DFT results

| formula | space group | system | theory | remark | result |
|---|---|---|---|---|---|
| Al1 N1 | - | complex formed by a Hf atom occupying an Al lattice site and interstitial N, charge -2, Cs symmetry, local vibrational mode: the 2nd highest of 3, mostly of atoms other than the defect's N | DFT-r2SCAN | - | share of the mode's kinetic energy (on an N 2.31 Å from the defect's N, the higher in share of 2 such) 0.73; share of the mode's kinetic energy (on a nearby Al) 0.12; share of the mode's kinetic energy (on the defect's N) 0.09; share of the mode's kinetic energy (on an N 2.31 Å from the defect's N, the lower in share of 2 such) 0.03 |
| Si | - | complex formed by a lattice vacancy and the Li interstitial, charge +1, spin 1, about Cs symmetry | DD-PBE0 on HSE06 geometries | - | net spin on all the Li atoms 0.28 electrons; net spin on all the Si atoms 1.73 electrons |
| gaseous Fe(CO)4(NCMe)⁺ | - | doublet, cation of: (acetonitrile)tetracarbonyliron | ωB97X-D3(BJ) | - | zero-point energy 2.203 eV |
| Ru | P6$_{3}$/mmc, no. 194 | freestanding 1.07-nm-thick (0001)-oriented thin film, 5 atomic layers, with 7.9 O atoms/nm² adsorbed in an ordered layer on the top face | DFT-r2SCAN | - | height of O above the film's highest atom 1.16 Å; shortest distance from adsorbed O to Ru 1.98 Å |
| a-InGaZnO$_{4}$ | - | Ga atom (bonded to 4 O; 3.91 Å from the defect) at interstitial H (charge -1; as a hydroxyl; nearest metals Ga at 2.4 Å, Ga at 2.4 Å, Zn at 2.6 Å, Zn at 3.1 Å and Zn at 3.1 Å) | HSE06 on r2SCAN geometries | such values missed their lab check; a learned potential made the glass; metals trap two of the electrons, and in HSE06 such forms are almost never as stable as charge +1; includes a lasting rearrangement of the glass | quadrupole coupling C_Q of ⁷¹Ga -15.4 MHz |
| gas-phase dissociative ionization e⁻ + GeH(OMe) → Ge(OMe)⁺ + H + 2 e⁻ | - | - | CCSD(T)//ωB97X-D3(BJ) | not checked against measurements | thermochemical threshold energy at 0 K 9.39 eV |
| RuAl (CsCl prototype), Σ3 (112)[1$\bar{1}$0] symmetric tilt grain boundary, W on Ru site | - | one solute atom per 0.87 nm² | DFT-PBEsol | not checked against measurements | Rice-Wang change in the work of separation per solute atom (negative if embrittling) (solute at its most stable site on either fracture surface) -0.80 eV |
| amorphous oxide with a metal composition of In:Ga:Zn = 1:1:4 | - | In atom (neighbours O at 2.07, 2.12, 2.14, 2.16 and 2.26 Å; nearest metal Zn at 2.99 Å; 2.5 Å from the defect) at an O vacancy holding two H (charge +1; as two H on metals; the missing O was bonded to 2 In and 2 Zn; nearest metals Zn at 2.0 Å, In at 2.0 Å, Zn at 2.2 Å, In at 2.9 Å and Ga at 3.0 Å) | HSE06 on r2SCAN geometries | a learned potential made the glass; the structure isn't a minimum in HSE06; this form is never the stable one in HSE06 | net s spin on the atom (in its PAW sphere) -0.003 electrons; net p spin on the atom (in its PAW sphere) -0.004 electrons; net d spin on the atom (in its PAW sphere) 0.001 electrons |
| amorphous HfO$_{2}$ film surface with an areal OH density of 6.7/nm² | - | reaction O-H* + Ru(EtCp)2 → O-Ru(EtCp)* + EtCpH (Ru(EtCp)2 = bis(ethylcyclopentadienyl)ruthenium) at a full inhibitor layer of trimethoxy(propyl)silane (bound by Si(nPr)(OMe)3 + H* → SiC5H13O2* + CH4O; 2.5 per nm²), less one molecule per cell,, 1.19 nm² cell | HSE06-D3(BJ)//r2SCAN+rVV10 | not checked against measurements; a surface atom is drawn up, over an unknown barrier; an unconfirmed saddle; one patch of a glass that a learned potential made | transition-state energy (relative to the separated reactants) 2.47 eV; activation barrier (from the adsorbed state) 3.59 eV; shift of the transition-state energy by the inhibitor (inhibited less uninhibited surface, each at its best site) 1.74 eV |
| gaseous SbEt2⁺ | - | cation of: diethylantimony | ωB97M-V//ωB97X-D3(BJ) | - | ground-state spin multiplicity 1 |
| alpha-quartz SiO$_{2}$ | - | Cu interstitial, net spin 0 μB at charge +1 and 1 μB at charge 0 | DFT-r2SCAN | one charge is never the lowest (negative U); one vibration describes it poorly; from an extrapolated curve; such barriers missed their lab check, and real ones can be far lower | classical capture barrier from the configuration-coordinate curves (electron capture at charge +1) 0.08 eV; Marcus capture barrier (electron capture at charge +1) 0.14 eV; Marcus capture barrier (hole capture at charge 0) 1.14 eV |
| CsCl-type RhAl(110) under a thin melt-quenched SiO2 layer | - | layer of 39 atoms per nm², mean of 2 samples, 100 Å² surface cell | PBEsol + Boltzmann transport | the same calculation in r2SCAN missed its lab check on pure metals; a learned potential made the layer; a wider cell would probably scatter more | diffuseness 1 - p of electron scattering (share of drift momentum lost, 0 if specular) 0.284; added resistivity times thickness per surface of a thick film (averaged over current directions) 7.86 μΩ cm nm; added resistivity times thickness per surface of a thick film (current along [001]) 8.71 μΩ cm nm; added resistivity times thickness per surface of a thick film (current along [1-10]) 6.97 μΩ cm nm |
| clean (110) surface of molybdenum | - | H2 adsorbed on a full inhibitor layer of pyrrole (bound by pyrrole → C4H4N* + ½ H2; 4.6 per nm²), 1.54 nm² cell | RPBE//r2SCAN+rVV10 | r2SCAN+rVV10 missed its lab check on layers' densities and losses | molecular adsorption energy (negative if bound) 0.04 eV |
| otherwise unpassivated GaN(10$\bar{1}$0) surface | - | reaction CH3* + H* → CH4(g) (recombinative desorption) at two bonded surface atoms (Sc-CH3 and N-H), 1.32 nm² cell | ωB97M-V//r2SCAN+rVV10 | not checked against measurements | reaction energy (to the separated products) 0.79 eV |
| fcc Cu Σ9 (221)[1$\bar{1}$0] symmetrical tilt grain boundary with Te impurity | - | substituting for Cu 3.4 Å from the boundary plane, one solute atom per 0.77 nm² | DFT-r2SCAN | this method missed its lab check | segregation energy from a substitutional site in bulk Cu (negative if bound) -0.02 eV |
| alpha-Al$_{2}$O$_{3}$ | - | Cu atom occupying an Al lattice site, charge 0, spin 1, about C3 symmetry, nucleus: Al with 6 O at 1.86 to 1.97 Å, 2.79 Å from the atom with the most spin, mean of 3 alike | DD-PBE0 on HSE06 geometries | - | quadrupole coupling eQVzz/h of ²⁷Al 1.58 MHz; net spin on the atom (in its Voronoi cell) -0.003 electrons |
| the aqueous cleavage of the Si-O bond of SiF3-OSi(OH)F2 (a cluster model of SiO2) by H3PO4 | - | 3 further explicit waters, etchant at 1 mol/L, associative path | r2SCAN-D4/SMD//B3LYP-D4 | this method missed its lab check | Gibbs energy of the reactant complex relative to the separated reactants (25 °C) -4.0 kJ/mol; Gibbs energy of the first intermediate relative to the separated reactants (adduct, 25 °C) -18.0 kJ/mol; Gibbs energy of the second transition state relative to the separated reactants (Si-O forms, 25 °C) 6.4 kJ/mol; Gibbs energy of the second intermediate relative to the separated reactants (adduct, 25 °C) 6.3 kJ/mol; Gibbs energy of the third transition state relative to the separated reactants (Si-O breaks and H transfer, 25 °C) 31.6 kJ/mol; Gibbs energy of the product complex relative to the separated reactants (25 °C) 15.3 kJ/mol |
| Co(CH2CHCH2) adsorbed on Co(0001) | - | - | rev-vdW-DF2 | - | net Bader charge on the adsorbate -0.24 e; work function change on adsorption (one adsorbate per 0.85 nm²) -0.90 eV; highest harmonic wavenumber of the adsorbate 3041 cm-1 |
| gas-phase EI fragmentation GeF(NH$_{2}$) + e⁻ → [Ge(NH$_{2}$)]⁺ + F + 2e⁻ | - | - | ωB97M-V//ωB97X-D3(BJ) | not checked against measurements | thermochemical threshold energy at 0 K 12.27 eV |
| tetragonal Pt$_{3}$Al | P4/mbm, no. 127 | - | rev-vdW-DF2 | - | highest phonon frequency, without LO-TO splitting 331 cm-1; zero-point energy 0.028 eV/atom; vibrational entropy at 298 K per mole of formula units 147.8 J/(mol K) |
| elementary step CH$_{3}$CH$_{2}$OH* → CH$_{2}$CH$_{2}$OH* + H* on F-covered Ir(111) with 11.6 preadsorbed F atoms per nm² | - | 1.03 nm² cell | harmonic transition-state theory on rev-vdW-DF2 | this method missed its lab check on clean surfaces' barriers; any barrier to entering the layer is left out | log10 of the reaction probability per collision from the gas (300 °C, if the layer doesn't block it) 0.0 |
| β-Si$_{3}$N$_{4}$(0001) (F: 6.0 nm⁻², NH: 6.0 nm⁻²) plus 1.3 adsorbed HF per nm² | - | 1.50 nm² cell | RPBE//r2SCAN+rVV10 | a rebuilt layer, which a real surface needn't reach | shift of the vacuum level from the unmodified surface (against the potential deep in the slab) 0.07 eV |
| pristine (010) facet of Pnma NiSi (smallest lattice constant b) | - | N atom (bonded to 3 C and Al) of intact adsorbed AlH3(NMe3), coverage 0.89 per nm² | r2SCAN on r2SCAN+rVV10 geometries | the thin slab distorts; the surface is metastable, as it has a lower form; at best metastable, as a reacted form is lower | Bader charge of N (ground state) -1.29 e |
| reaction RuCl3(OH)(g) → RuCl2(OH)(g) + Cl(g) | - | - | r2SCAN-D4//ωB97X-D3(BJ) | not checked against measurements; a ground state's spin is unsure | bond dissociation energy at 0 K 2.67 eV |
| the reaction Cu(CH3N(CH3)CH2C(CH3)O)* → Cu* + CH3N(CH3)CH2C(CH3)O* on Al-terminated θ-CuAl2(001) | - | - | rev-vdW-DF2 | this method puts whole depositions too far uphill; the surface itself rearranges | reaction energy (each species adsorbed separately) -0.34 eV |
| amorphous ternary oxide containing gallium and zinc in a mole ratio of 1 to 2 | - | O atom (bonded to 1 Ga and 2 Zn at 1.86 to 1.93 Å), defect-free, quenched sample 2 | HSE06 on r2SCAN geometries | such values missed their lab check; a learned potential made the glass | quadrupole coupling C_Q of ¹⁷O 3.90 MHz |
| amorphous oxide with a metal composition of In:Ga:Zn = 4:2:3 | - | O atom (bonded to 1 In, 1 Ga and 1 Zn at 1.81 to 2.01 Å), defect-free, quenched sample 1 | r2SCAN with semicore states | such values missed their lab check; a learned potential made the glass | quadrupole coupling C_Q of ¹⁷O 5.72 MHz |
| Ga1 N1 | - | N antisite on the Ga site, charge +3, spin 1/2, about Cs symmetry, nucleus: N with 3 N at 1.30 to 1.39 Å, part of the defect, 2.92 Å from the atom with the most spin | DFT-HSE06 | - | net p spin on the atom (in its PAW sphere) 0.004 electrons |
| otherwise H-terminated Si(001)-(2×1) | - | reaction PH2* + H* → PH* + H2(g) (elimination from an adsorbed fragment; the group's H leaves with the other site's H) at the two atoms of one dimer (Ge-PH2 and Ge-H), 2.36 nm² cell | HSE06-D3(BJ)//r2SCAN+rVV10 | not checked against measurements; its electronic state is in doubt; the path's product lies well above the lowest | reaction energy (to the separated products) 2.18 eV; desorption energy of the gaseous product 0.05 eV |
| adsorbed CH$_{3}$F on the Ru/Si-terminated (110) surface of CsCl-type RuSi | - | - | detailed balance with unit sticking on r2SCAN+rVV10//rev-vdW-DF2 | the same calculation in rev-vdW-DF2 missed its lab check on binding energies | log10 of the desorption rate constant in s⁻¹ (200 °C) 11.5; log10 of the desorption rate constant in s⁻¹ (300 °C) 11.8; log10 of the desorption rate constant in s⁻¹ (400 °C) 12.1 |
| AlN (wurtzite), B content 16.7% of cation sites | - | (0001) film at -3% biaxial strain, one quasi-random Al40B8N48 cell | DFT-r2SCAN | not checked against measurements; linear only in small strains | longitudinal sound speed along c at open circuit 11.18 km/s |
| wurtzite GaN with Mg on 8.33% of the cation sites and Si on 8.33% of the cation sites | - | (0001) film at 0% biaxial strain, one quasi-random Ga40Mg4Si4N48 cell | DFT-r2SCAN | not checked against measurements | longitudinal sound speed along c at open circuit 8.24 km/s |